First-principles data

NbH (niobium monohydride) (space group I4/mmm, #139), (001) surface, thickness t = 5.9 Å by PET-MAD-S 1.6 (machine-learned potential) → surface energy 2.62 J/m²